[r²SCAN+rVV10] bare W(110), C atom (in C5H15N2Si; bonded to 3 H and N; one of 4 alike) of reacted SiMe2(NMe2)2 (split into C5H15N2Si (on W) and CH3 (on W)), coverage 0.88 per nm² (remark: other products may be lower): shortest bond length C-H = 1.09 Å, longest bond length C-H = 1.10 Å, bond length C-N = 1.45 Å, height above the adsorbate-free surface's top heavy atom = 5.0 Å
[ωB97M-V/SMD//B3LYP-D4 with 12 explicit outer waters] acid dissociation [CoCl2(H2O)4] ⇌ [CoCl2(OH)(H2O)2]⁻ + H2O + H⁺ in aqueous solution (remark: this method missed its lab check; the method's mean absolute error on like measurements is 1.6 log units): pKa at 25 °C = 10.4, standard Gibbs energy of reaction at 25 °C = 59.5 kJ/mol
[rev-vdW-DF2] C2H5(ads) → CH3(ads) + CH2(ads) on mixed-terminated (N/Ti) TiN(100) (remark: not checked against measurements): reaction energy (each species adsorbed separately) = 1.28 eV
[r²SCAN-D4/SMD//B3LYP-D4] the aqueous cleavage of the Si-Si bond of SiH(OH)2-SiH3 (a cluster model of silicon) by F⁻, 3 further explicit waters, etchant at 1 mol/L, associative path (remark: this method missed its lab check; the change with temperature is unreliable): log10 of the Eyring rate per bond in s⁻¹ (80 °C, 1 mol/L of etchant) = 4.9
[r²SCAN+rVV10] Al(110) slab, initially bare, with H surface coverage of 13.3 atoms per square nanometre, removal of one surface atom as AlH3(g), 0.90 nm² surface cell (remark: not checked against measurements; a rebuilt layer, which a real surface needn't reach; an upper bound): removal energy (at the easiest site found, with any ligands taken from the surface) = 1.88 eV
[HSE06-D3(BJ)//r²SCAN+rVV10] bare anatase TiO2 (101) slab, reaction HfCl3* → HfCl2* + Cl* (further dissociation; following HfCl4 → HfCl3* + Cl*; the grafted Hf is bonded to three O of the surface), 1.16 nm² surface cell (remark: not checked against measurements): activation barrier = 0.08 eV, reverse barrier = 0.01 eV
[transition-state theory on HSE06-D3(BJ)//r²SCAN+rVV10] amorphous HfO2 with 6.7 OH per nm², carrying the product of MoF6 → MoF5* + F* (with one of the surface's O pulled off it and onto the Mo in the product's settled form), reaction MoOF5* + H2 → MoHF5(OH)*, 1.19 nm² cell, gas at 10 Pa (remark: not checked against measurements; one patch of a glass that a learned potential made; the precursor's own reaction is doubtful; with estimated vibrations): log10 of the rate constant of the reaction from the adsorbed state in s⁻¹ (250 °C) = -8.8
[rev-vdW-DF2 with spin-orbit coupling] antiparallel bilayer of CdI2-type CaCl2 on InSe in AbbA CbA stacking, sites labeled bottom to top, uppercase for anions and lowercase for cations, strained to the same lattice parameter (remark: not checked against measurements): valence band maximum relative to the vacuum above (at 0.19 of the way from Γ to K) = -5.969 eV, share of the valence band maximum on layer 1 from the bottom = 96 %, share of the valence band maximum on layer 2 from the bottom = 4 %, conduction band minimum relative to the vacuum above (at Γ) = -4.541 eV, share of the conduction band minimum on layer 1 from the bottom = 97 %, share of the conduction band minimum on layer 2 from the bottom = 3 %
[a collision-limit estimate on r²SCAN-D4//PBE0-D3(BJ)] the gas-phase reaction GaH2(OEt) → GaH2 + OEt (remark: not checked against measurements): log10 of an upper bound on the high-pressure rate constant in s⁻¹ (200 °C) = -22.3, log10 of an upper bound on the high-pressure rate constant in s⁻¹ (300 °C) = -15.1, log10 of an upper bound on the high-pressure rate constant in s⁻¹ (400 °C) = -10.1
[rev-vdW-DF2] adsorbate-free Cu(111), band of the N-H stretch of NH bonded to C and two Cu (one mode per cell) at the reacting site after the step aniline → NHPh* + H* (aniline dissociates at a bond to H), cell area 0.9 nm² (remark: the product may have lower forms): mean length of the stretching bonds = 1.026 Å
[r²SCAN+rVV10] N2H4 adsorbed on Si(111), with one H on each top Si atom, coverage 0.87 per nm², intact: shortest nonbonded distance from adsorbate N to surface H = 2.61 Å, largest change in N-H bond length on adsorption = 0.003 Å, largest change in N-N bond length on adsorption = -0.003 Å
[ωB97M(2)//PBE0-D3(BJ)] gas-phase reaction GaEt3(NCMe) → GaEt3 + MeCN, NCMe: acetonitrile (remark: this method missed its lab check): bond dissociation enthalpy at 298 K = 46.7 kJ/mol
[HSE06-D3(BJ)//r²SCAN+rVV10 with a CCSD(T) cluster correction] fluorine-covered α-cristobalite SiO2(101) at 4.9 F atoms/nm², etch step (*O)3SiF + ClF3(g) → (*O)2SiF2 + *OClF2 (ClF3 breaking the Si-O back bond), 1.63 nm² surface cell (remark: r2SCAN+rVV10 missed its lab check on barriers; a lower path may exist; other bonds change too): reverse barrier = 0.43 eV
[rev-vdW-DF2] SiCl4* on Si-terminated t-WSi2(112) (remark: this method missed its lab check): adsorption energy (negative if bound) = -0.41 eV, formation energy (against HCl(g), SiH4(g) and H2(g)) = -3.57 eV
[B3LYP-D4/C-PCM with no outer waters] [In(C6H5O)(H2O)5]²⁺ complex in water, octahedral, singlet, ligand bound by 1 phenolic O; ligand, in any protonation state: phenolate: highest harmonic wavenumber = 3799 cm-1
[ωB97M-V/C-PCM//B3LYP-D4] aqueous cleavage of the Si-H bond of SiH(SiH3)2-H (a cluster model of silicon) by HF with acetic acid, with 3 extra water molecules treated explicitly, 1 mol L⁻¹ preassembled etchant, via an associative pathway (remark: this method missed its lab check; in ωB97M-V/SMD it lies below a neighboring minimum, so is no barrier from that side): Gibbs energy of the first transition state relative to the separated reactants (Si-F forms and 3 H transfers, 25 °C) = 96.1 kJ/mol, Gibbs energy of the second transition state relative to the separated reactants (Si-H breaks and 2 H transfers, 25 °C) = 92.4 kJ/mol